r2SCAN+rVV10 run on CsKSr2Cl6 (Pmc21) finished: ρ = 2.84 g/cm³, signed distance to the hull of all other phases (positive above) = 39 meV per atom, E_coh = 4.01 eV/atom
r2SCAN meta-GGA run on LiTcN2 (P63/mmc) finished: ρ = 6.12 g/cm³, signed distance to the hull of all other phases (positive above) = -175 meV per atom, E_coh = 4.94 eV/atom